PbZr2SnSe6 (R-3) was studied in DFT-r2SCAN, where its net magnetization equals 0.0 μ_B/atom.
Ba2Os3Si5 (Ibam) was studied in DFT-r2SCAN, where its formation enthalpy equals -0.2 eV/atom.
The (100) surface of Tl5SrTiTaSe8 (P2) was studied in r2SCAN+rVV10, where its γ_surf equals 0.3 J/m2.
Within DFT-r2SCAN, KCuGeS3 (C2/c) (temperature: 300) is found to have a c-axis phonon thermal conductivity κph at T = 300 K (Boltzmann transport equation, r²SCAN meta-GGA) of 0.51 W/(m·K).
The (100) surface of CaGa2N2 (Pnnm) was studied in DFT-r2SCAN, where its γ_surf equals 1.1 J/m2.
PtAu3H2 (Cmcm) was studied in r2SCAN+D4, where its E_compound − E_competing phases equals 12 meV atom⁻¹ and its total DOS at the Fermi energy equals 0.18 per eV per atom.
MgHfAgB3 (P-3m1) was studied in DFT-r2SCAN, where its modulus of elasticity in shear equals 97 GPa and its elastic modulus (E) equals 236 GPa.
Ca2N (dicalcium nitride) (R-3m) (spin-orbit: if heavy) was studied in DFT-r2SCAN, where its r2SCAN square-wire resistivity ρ (w = 8 nm, T = 300 K, any SOC correction included) equals 26.2 uOhm cm.
Within r2SCAN+rVV10, Sn4Se3S (R-3m) is found to have a net magnetization of 0.0 μ_B/atom.
Within Meep, on r2SCAN+U with the gap of HSE06, NaCoRh2O5 (Cmcm) is found to have a polarization extinction ratio (PER) of the wire grid at 365 nm of 14.3 dB and a pass-axis transmittance of the wire grid at 365 nm of 75 %.
Within DFT-r2SCAN, Ca3YO4 (C2/m) is found to have a smallest eigenvalue of the plasma frequency tensor of 3.71 eV, an intermediate-to-maximum principal plasma frequency ratio of 0.92, a solar absorptance of a flat surface of 42 %, a visible light transmission (VLT) at 10 nm film thickness of 95 %, a Q_LSP (−ε′/ε″) at 633 nm of 1.96 and a spectral reflectance at 633 nm of 63 %.
Within r2SCAN+rVV10, the (110) surface of Ti2Co2SnTe (P-4m2) (no spin) is found to have a γ_surf of 2.3 J/m2.
Within DFT-r2SCAN, the (100) surface of Sc2GeSiO2 (P-4m2) is found to have a work function Φ of 3.8 eV.
Within DFT-r2SCAN, Ba4PbBi2HfO12 (R-3) is found to have a D_calc of 8.08 g cm⁻³, an energy of cohesion of 5.16 eV/atom and a total DOS at the Fermi energy of 0.097 per eV per atom.
Within DFT-r2SCAN, Ba9Mn7O20 (C2/c) is found to have a maximum local magnetic moment of 4.02 Bohr magnetons, a volume magnetization μ0M of 0.00 T and an energy change from FM to the most stable non-FM ordering of -132 meV per magnetic atom.
The (110) surface of Mg2Cu2SnGe (P-4m2) was studied in r2SCAN+rVV10, where its work function Φ equals 4.1 eV.
PtSn3S8 (P4332) was studied in HSE06+D3, where its calculated Eg equals 2.5 eV.
RbBa4(AsO4)3 (P63) was studied in r2SCAN0, where its ε_inf equals 2.62, its minimum optical phonon frequency at q = 0 equals -37 cm⁻¹ and its maximum zone-center phonon frequency with LO-TO splitting equals 905 cm⁻¹.
AcP (actinium phosphide) (Fm-3m) was studied in DFT-HSE06, where its calculated direct band gap equals 0.72 eV.
Within DFT-r2SCAN, Ta2Nb2V7Ge (P-3m1) is found to have an atomic volume of 15 A^3/atom.
Within PET-MAD, anharmonic (SCPH), static frequency at 300 K, on a structure that the potential relaxed and DFT didn't, Ca3AuN (Pm-3m) (temperature: 300) is found to have a static frequency of the lowest Γ-point optical phonon at 300 K from SCPH with a machine-learned potential of 73 cm⁻¹.
Within DFT-r2SCAN, AgScSe2 (R-3m) is found to have a formation enthalpy of -1.2 eV/atom.
Ba4Al4Ge3Si (P6_3/mmc) was studied in linear response in r2SCAN, where its EPC constant λ equals 0.92.
Ge2Se (Cmmm) was studied in DFT-HSE06, where its calculated direct band gap equals 0.24 eV, its D_calc equals 4.67 g cm⁻³ and its E_compound − E_competing phases equals 41 meV atom⁻¹.
TcGe (Pnma) was studied in DFT-r2SCAN, where its atomic volume equals 15 A^3/atom.
double perovskite Cs2AgInF6 (Fm-3m) was studied in r2SCAN, Reuss's bound at 300 K, where its r2SCAN-calculated K_Reuss at 300 K equals 43.3 GPa.
Within DFT-r2SCAN, Cu8Al2Si (C2/m) is found to have an atomic volume of 12 A^3/atom.
Within DFT-HSE06, Na4Tl4Al6Si6O24BrF (P23) is found to have a calculated direct band gap of 5.39 eV.
The (0001) surface of Mg2SnAs2 (P-3m1) was studied in r2SCAN+rVV10, where its ionization energy equals 4.1 eV.
Within r2SCAN, harmonic, Na2LiTaNb2O6 (P-6m2) is found to have a lowest Γ-point optical phonon frequency (r2SCAN, negative if imaginary) of 29 cm⁻¹, a largest vibrational wavenumber at the Brillouin-zone centre (r2SCAN, LO shift omitted) of 710 cm⁻¹, a minimum r2SCAN phonon frequency at cell-doubling zone-boundary points (negative if imaginary) of -19 cm⁻¹, a r2SCAN imaginary soft-mode frequency (most negative value, 0 if none) of -19 cm⁻¹ and a max. phonon freq. (r2SCAN) of 710 cm⁻¹.
SrPb4Se5 (I4/m) was studied in r2SCAN+rVV10, where its atomic volume equals 29 A^3/atom.
Within DFT-HSE06, SOF2 (thionyl fluoride) (Pmn2_1) is found to have a calculated direct band gap of 7.07 eV.